Compound	Space group	System	Functional	Remark	WF [eV]
Ge2BiSbTe5(010)	Cm, no. 8	9.2 Å film	PBE	-	4.62
Ti2NbN3	Immm	(010) surface, 4.3 Å film	LDA	-	3.24
TiRh	P-6m2	(11-20) surface, 7.1 Å film	PBEsol	-	4.04
Hf2S2SeTe	Pm, no. 6	freestanding sheet, 1 layer	rev-vdW-DF2	doubtful	5.13
NaHg(001)	Cmcm, no. 63	8.0 Å film	PBE	-	2.95
CoPt	P2/m	(001) surface, 19.4 Å film	PBEsol	-	5.42
W2Mo(001)	Fmmm, no. 69	13.4 Å film	r2SCAN	-	4.84
MoB4(110)	Immm, no. 71	7.6 Å film	LDA	-	5.29
HfCd	-	thin film exposing the (110) face, about 9 Å thick ({100} on the underlying cubic axes), with Ga for the outermost Cd	PBEsol	-	3.92
HfTiGe2Si2(110)	F222, no. 22	6.4 Å film	r2SCAN	-	4.71
CoNiSi4(101)	P4/mmm, no. 123	9.3 Å film	PBE	-	5.01
WRuO4	Cmmm	(100) surface, 13.5 Å film	PBEsol	-	5.61